- amorphous indium gallium zinc oxide with an atomic ratio of In:Ga:Zn = 1:3:2, Zn atom (bonded to 4 O; 3.35 Å from the defect) at an O vacancy holding one H (charge +1; as H on metal; the missing O was bonded to 3 Ga; nearest metals Ga at 1.7 Å, Ga at 1.9 Å, Ga at 2.0 Å, Zn at 3.5 Å and Zn at 3.5 Å): LAK on r2SCAN geometries (remark: such values missed their lab check; a learned potential made the glass) ⁶⁷Zn NQCC (C_Q) 18.7 MHz
- Sb in place of one Ir atom 1.8 Å below the Ir(100) surface: BEEF-vdW on rescaled rev-vdW-DF2 geometries (remark: the same calculation in rev-vdW-DF2 missed its lab check on pure metals; the real surface reconstructs, unlike this one; metastable, as the impurity lies over 1 eV lower away from the site) E_subst for Sb replacing Ir, with μ(Sb) = E(SbH3, gas) − (3/2)E(H2, gas) and μ(Ir) = E(solid Ir) per atom -0.27 eV, ΔE_seg (this site minus the equivalent site at 3.8 Å depth) -0.09 eV
- amorphous In-Ga-Zn oxide (In:Ga:Zn = 4:2:3), O atom (neighbours Zn at 1.91 Å (which has 4 O), Zn at 2.05 Å (5 O), In at 2.13 Å (6 O)), defect-free, quenched sample 4, 1 eV broadening, energy scale calibrated to ZnO's measured peak: LAK with a full core hole on r2SCAN geometries (remark: not checked against measurements; a learned potential made the glass) O K-edge XANES peak cross-section (only peak) 1.01 Mb
- bilayer of a-HfO2 on top of a-In3GaZn2O8, model's 2 O atoms bonded to three In and one Hf in the amorphous In3GaZn2O8 in a stack: PBEsol on HSE06 geometries (remark: atoms' shifts narrowly missed their lab check; one small model of the interface) average initial-state O 1s core-level shift relative to the mean binding energy inside the amorphous In3GaZn2O8 0.19 eV, min. initial-state O 1s CLS (vs. a-In3GaZn2O8 interior average) 0.12 eV, maximum initial-state O 1s XPS chemical shift, measured from the mean peak position inside the amorphous In3GaZn2O8 0.26 eV
- vapor-phase SiCl2 insertion into a bond of MoOCl3 producing MoO(SiCl3)Cl2: PBE0-D3(BJ)//ωB97X-D3(BJ) (remark: the same calculation in ωB97M-V missed its lab check on activation energies) transition-state enthalpy at 298 K (relative to the separated reactants, doublet path, step 2 of 2) -140.9 kJ/mol
- the gas-phase dissociative electron attachment e⁻ + TaCl5(py) → TaCl5⁻ + pyridine, py: pyridine: ωB97M-V//ωB97X-D3(BJ) (remark: not checked against measurements) 0 K thermochemical limit for the reaction -1.43 eV
- ruthenium (Ru) in P6_3/mmc, no. 194, free-standing (10-10) slab, 0.7 nm thick,, 6 atomic planes, Ru termination top and bottom with bulk-truncated d12 = 0.78 Å, ordered O adsorption on the top side, coverage 8.7 atoms/nm², 300 K, I ∥ [1-210]: r2SCAN (remark: not checked against measurements; magnetic here, unlike the bulk, perhaps spuriously; functionals differ widely on its moments) ballistic conductance per unit width at E − EF = -0.2 eV 11.5 G₀/nm, ballistic conductance per unit width at E − EF = -0.1 eV 12.1 G₀/nm, ballistic conductance per unit width at E − EF = +0.1 eV 12.8 G₀/nm, ballistic conductance per unit width at E − EF = +0.2 eV 13.0 G₀/nm
- O vacancy decorated with 2 H atoms near the amorphous HfO2/amorphous InGa3Zn2O8 interface, d_int = 1.0 Å (in a-HfO2, from interface #1): HSE06 (remark: one site in one model; the passivant doesn't stay bonded at the defect) integrated spin density in charge state +4 0.00 μB
- the Σ21 (4-21)[11-2] symmetric tilt grain boundary in L12 Al3Sc: PBEsol + Landauer transport (remark: the same calculation in r2SCAN missed its lab check on pure metals' clean boundaries) Sharvin-corrected specific resistance 1.57 fΩ m², R̄ 47.3 %, G/A (Landauer) 0.3017 ×10¹⁵ S/m²
- vacancy-compensated La-doped Pca2₁ ZrO2, La on 6.25% of cation sites and vacancies on 1.56% of O sites, film orientation (111), 0% biaxial strain, Zr30La2O63 simulation cell, one quasi-random structure: r2SCAN+rVV10 average volume per cation 34.59 Å^3, mean polar off-site displacement of the anion sublattice from fluorite 0.275 angstrom, mean in-plane stress (tensile positive) 0.2 GPa
- non-crystalline HfO2 with 6.7 surface OH groups per square nanometer, reaction [C5H9O2]* + HfCp(NMe2)3 → NMe2* + [C5H9O2]Hf(C5H5)(NMe2)2* (HfCp(NMe2)3 = (cyclopentadienyl)tris(dimethylamido)hafnium) at a full inhibitor layer of pivalic acid (bound by tBuCOOH + OH* → C5H9O2* + H2O; 3.3 per nm²), less one molecule per cell,, 1.19 nm² periodic slab, gas held at 10 Pa: transition-state theory on HSE06-D3(BJ)//r2SCAN+rVV10 (remark: not checked against measurements; an unconfirmed saddle; one patch of a glass that a learned potential made; with estimated vibrations) activation energy for reaction out of the adsorbed state from the Arrhenius equation at 250 °C 2.06 eV, log10(k/s⁻¹) from the adsorbed state at 250 °C -10.3, log10 γ (γ = reaction probability per collision) at 250 °C -19.4
- amorphous InGaZnO4 of low density (4.75 g/cm³), Ga atom (bonded to 4 O at 1.80 to 1.93 Å), defect-free, quenched sample 4: HSE06 on r2SCAN geometries (remark: such values missed their lab check; a learned potential made the glass) C_Q (e²qQ/h) of ⁷¹Ga 19.2 MHz
- amorphous In-Zn oxide (In:Zn = 1:2), H atom (neighbours Zn at 1.76 Å (which has 4 O), Zn at 1.78 Å (3 O); nearest O at 2.35 and 2.64 Å) with the most spin in its sphere at interstitial H (charge 0; as H on metal; nearest metals Zn at 1.8 Å, Zn at 1.8 Å, In at 3.0 Å, In at 3.1 Å and Zn at 3.2 Å): r2SCAN (remark: a learned potential made the glass; the structure isn't a minimum in HSE06; this form is never the stable one in HSE06) A_iso(¹H) 665 MHz, smallest-magnitude principal value of the ¹H hyperfine tensor 663 MHz, ¹H hyperfine coupling tensor principal component (intermediate in magnitude) 664 MHz, strongest principal hyperfine coupling to the hydrogen-1 nucleus 667 MHz
- breaking of the Zr-O bond in a cluster model of ZrO2, Zr(OH)2F-OZr(OH)3, by HF with H3O⁺ participation in the aqueous phase, route starting with metal binding of the new group, in 1 M pre-associated etchant with 3 extra explicit solvent waters: r2SCAN-D4/SMD//B3LYP-D4 (remark: this method missed its lab check; includes the metal's uptake of water; the metal may hold too few waters; forms with a further bridge, which can be much lower, were left out) G(reactant complex) − G(separated reactants) at 25 °C -99.1 kJ mol⁻¹, Gibbs free energy of the first transition state (Zr-F bond formation) relative to the separated reactants at 25 °C -85.6 kJ mol⁻¹, Gibbs free energy of the first intermediate (bond intact, new non-water ligand on the metal) relative to the separated reactants at 25 °C -154.5 kJ mol⁻¹, G(TS2, 2 H transfers) − G(separated reactants) at 25 °C -111.1 kJ mol⁻¹, Gibbs free energy of the second intermediate (bond intact, new non-water ligand on the metal) relative to the separated reactants at 25 °C -163.0 kJ mol⁻¹, Gibbs free energy of the third intermediate (bond intact, new non-water ligand on the metal) relative to the separated reactants at 25 °C -113.2 kJ mol⁻¹
- T1-pentamolybdenum trisilicide, J ⟂ [001] within the (100) surface plane, single crystal, Fuchs-Sondheimer-type diffuse surfaces with p = 0: r2SCAN + a Boltzmann size-effect model (remark: not checked against measurements; its bulk resistivity comes from a calculation that missed its lab check) line resistivity at 295 K (5 nm CD, aspect ratio 1) 73.2 μΩ·cm, line resistivity at 295 K (10 nm CD, aspect ratio 1) 55.5 μΩ·cm, line resistivity at 295 K (20 nm CD, aspect ratio 1) 47.1 μΩ·cm
- Ti2InC MAX phase, single-crystalline, specularity parameter p = 0, average over crystal orientations: RPBE + a Boltzmann size-effect model (remark: not checked against measurements; its bulk resistivity comes from a calculation that missed its lab check) line resistivity at 295 K (5 nm CD, aspect ratio 1) 107 μΩ·cm, line resistivity at 295 K (10 nm CD, aspect ratio 1) 63.9 μΩ·cm, line resistivity at 295 K (20 nm CD, aspect ratio 1) 42.2 μΩ·cm, line resistivity at 295 K (50 nm CD, aspect ratio 1) 29.4 μΩ·cm
- the aqueous cleavage of the Sn-O bond of Sn(OH)3-OSn(OH)2CH3 (a cluster model of a tin-oxo resist) by H3PO4, 3 further explicit waters, etchant at 1 mol/L, a path on which the metal first binds the new group: ωB97M-V/SMD//B3LYP-D4 (remark: this method missed its lab check; no saddle was found, so a constrained structure stands in for it; in ωB97M-V/SMD it lies below a neighboring minimum, so is no barrier from that side; includes the metal's uptake of water; the metal may hold too few waters; forms with a further bridge, which can be much lower, were left out) Gibbs free energy of TS2 (Sn–O bond cleavage) relative to the separated reactants at 25 °C -37.6 kJ mol⁻¹
- gas-phase dissociative ionization e⁻ + HNMe2 → CH2NHMe⁺ + H + 2 e⁻, parent molecule: dimethylamine: CCSD(T)//ωB97X-D3(BJ) 0 K thermochemical limit for the reaction 9.69 eV
- decomposition of adsorbed MoO(NH3) to adsorbed MoO and NH3 over the Mo/N-terminated (001) surface of β-Mo2N: rev-vdW-DF2 (remark: this method missed its lab check) activation energy (Ea) relative to the adsorbed reactant state 1.09 eV
- gaseous PtF3, name: platinum trifluoride: ωB97X-D3(BJ) Pt Hirshfeld charge 0.73 e, least positive Hirshfeld partial charge among the fluorine atoms -0.25 e, maximum F partial atomic charge (Hirshfeld) -0.23 e, Hirshfeld ρs(Pt) 0.71, minimum F atomic spin population (Hirshfeld) -0.01, max. Hirshfeld spin on any one F atom 0.15
- vacancy-compensated Sc-doped Pca2₁ ZrO2, Sc on 6.25% of cation sites and vacancies on 1.56% of O sites, film orientation (111), -1% biaxial strain, single quasi-random Zr30Sc2O63 supercell, lowest unconstrained path located for switching 32 formula units: r2SCAN+rVV10 V‡ per cation site 33.60 Å^3, computed bandgap energy (at the transition state) 4.23 eV
- the gas-phase dissociation SiH2(vinyl) → SiH(vinyl) + H: B2GP-PLYP-D3(BJ)//ωB97X-D3(BJ) (remark: not checked against measurements) bond dissociation energy (BDE) at 0 K 2.80 eV
- MgAg2Cd in Fm-3m, no. 225: PBEsol (remark: not checked against measurements) SF, summed over both spins 33.3 Å⁻², Fermi velocity averaged over the Fermi surface 14.1 ×10⁵ m/s, N(EF) 0.265 states/(eV atom)
- m-ZrO2 (-101) slab in vacuum (P21/c, 8 cation layers), under -1.5% biaxial strain, clean surfaces: HSE06 on r2SCAN+rVV10 geometries (remark: this method missed its lab check; the k-mesh can miss a band edge) mean bulk-based ionization potential (IP) of the top and bottom surfaces 7.47 eV